We ran BEEF-vdW on CaPtBi<sub>2</sub> intermetallic [P-6m2] (remark: doubtful: the cell and its end members may not have kept one structure) and found that its energy of mixing from CaBi and PtBi in the P63/mmc structure is 185.2 meV/atom.
We ran PBEsol on Ca<sub>2</sub>PtBi<sub>3</sub> intermetallic [R32] (remark: doubtful: the cell and its end members may not have kept one structure) and found that its energy of mixing from CaBi and PtBi in the P63/mmc structure is 74.34 meV/atom.